Calculated properties

DFT (r2SCAN) gives a neutral Ni-on-Sc antisite (Ni(Sc)) in Sc2NiAl8 (P4/mmm) (44-atom cell) a N(E) within ~0.4 eV of E_F of 0.310 states/eV per atom. hybrid DFT (HSE06) gives the InAl3PAs3(11-20) surface (R3m) (6.1 Å film) a theoretical E_g of 1.07 eV. hybrid DFT (HSE06) gives a neutral Sr vacancy in SrSc2Te4 (P21/m) (28-atom cell, from the pure elements) (remark: doubtful: it includes the strain energy of another functional's geometry) a ΔE_f of 4.67 eV. MS2 predicts that CaPbMo2O8 (I-4) (remark: doubtful: it includes the strain energy of another functional's geometry) has a formation energy per atom of -2.15 eV/atom. DFT (LDA) predicts that Mg6Rh2Pt (P-3m1) has a N(E) within ~0.4 eV of E_F of 0.338 states/eV per atom. r2SCAN+rVV10 gives Zn on the Al site (Zn(Al)) in Ga5AlAs5Sb (Pm) (1 in 4) a ΔE_sub of 0.87 eV. hybrid DFT (HSE06) gives the clinopyroxene CoGeO3(001) surface (9.9 Å film) an IP of 7.31 eV. DFT (PBEsol) gives the Ti3C2O(010) surface (C2/m) (4.5 Å film) a surface energy σ of 2.79 J m-2.